Simulation summary

- monoclinic Co₃CrO₈ (No. 12): r2SCAN+U+rVV10 shifted to the HSE06 gap calculated energy difference ΔE (absorption onset minus band gap) 0.32 eV, photon energy at which the direct absorption coefficient reaches 10 μm⁻¹ 2.92 eV, direct absorption coefficient at 589 nm 0.00 per μm, ideal solar cell efficiency for a 0.5 μm thick absorber with direct absorption only 15.2 %
- monoclinic Hg₃TeS₂ (No. 9): r2SCAN+rVV10 elastic constant C46 -6.6 GPa
- triclinic C₁₄H₂₀N₆O₈S₂Zn (No. 2): r2SCAN+rVV10 distance between the nearest zinc and nitrogen atoms 2.09 Å
- trigonal Sr₃MnSn₂O₉ (No. 164): r2SCAN+U density ρ 6.17 g/cc
- monoclinic CuTeF₆ (No. 15): hybrid DFT (HSE06) magnitude of the largest Cu magnetic moment within atomic spheres 0.83 μ_B
- orthorhombic RbTaTeO₆ (No. 74): DFT (r2SCAN) 4p-projected electron count per Rb site in the occupied bands 6.0, occupied Rb 4p band centre relative to the VBM -8.66 eV, 5d-projected electron count per Ta site in the occupied bands 2.3, occupied Ta 5d band centre relative to the VBM -3.51 eV, 5s-projected electron count per Te site in the occupied bands 0.6, occupied Te 5s band centre relative to the VBM -9.70 eV
- rhombohedral Li₂PbP₂O₇ (No. 155): r2SCAN shifted to the HSE06 gap photon energy at which the direct absorption coefficient reaches 1 μm⁻¹ 6.03 eV, calculated energy difference ΔE (absorption onset minus band gap) 0.10 eV, photon energy at which the direct absorption coefficient reaches 10 μm⁻¹ 6.28 eV, direct absorption coefficient at 589 nm 0.00 per μm, ideal solar cell efficiency for a 0.5 μm thick absorber with direct absorption only 0.0 %
- monoclinic Ca₃Th₂ZrP₆ (No. 12): DFT (r2SCAN) distance between the nearest zirconium and phosphorus atoms 2.73 Å, distance between the nearest thorium and phosphorus atoms 2.88 Å, distance between the nearest calcium and phosphorus atoms 2.92 Å
- cubic HfRhPdCu (No. 216): DFT (r2SCAN) L* value 75, CIE 1976 a* coordinate 3, CIE b* 0.00, chroma in the CIE L*a*b* colour space 3
- cubic Fe₂AlGe (No. 225): DFT (r2SCAN) elastic constant C11 248 GPa, elastic constant C12 57.9 GPa, elastic constant C44 121 GPa
- Zr5C3As2 (R-3m): DFT (r2SCAN) atomic volume 16 Å^3/atom
- orthorhombic K₂PdTe₂ (No. 71): r2SCAN+rVV10 elastic constant C11 76.1 GPa, elastic constant C12 21.1 GPa, elastic constant C13 9.8 GPa, elastic constant C22 43.3 GPa, elastic constant C23 13.5 GPa, elastic constant C33 43.2 GPa